Computed values

YNbN2O (Pmc2_1) / DFT (PBEsol) / CBM effective mass: 1.00 m_0
W2MoS4Te2 (Cm), atomically thin sheet, 1 ML / DFT-LDA / CBM effective mass: 0.60 m_0
Mg3La3Cu3As5P (P31m) / vdW-DF2 / CBM effective mass: 0.53 m_0
In2SeS (P6_3mc), atomically thin sheet, 4 monolayers / HISS / CBM effective mass: 0.19 m_0